rev-vdW-DF2 run on CH2CNH adsorbed on the (100) facet of NiAl with Al as the terminating layer finished: shortest bond from adsorbate C to surface Al = 2.03 Å, shortest bond from adsorbate N to surface Al = 1.93 Å, C-H bond length within the adsorbate = 1.10 Å, C-C bond length within the adsorbate = 1.43 Å, C-N bond length within the adsorbate = 1.34 Å, N-H bond length within the adsorbate = 1.03 Å
rev-vdW-DF2 run on CH2C(C)O adsorbed on Al/Cu-terminated η2-CuAl(001) (axes b < c < a) finished: shortest bond from adsorbate C to surface Al = 1.93 Å, shortest bond from adsorbate C to surface Cu = 1.96 Å, shortest bond from adsorbate O to surface Al = 1.81 Å, longest C-C bond length within the adsorbate = 1.44 Å, C-H bond length within the adsorbate = 1.09 Å, C-O bond length within the adsorbate = 1.34 Å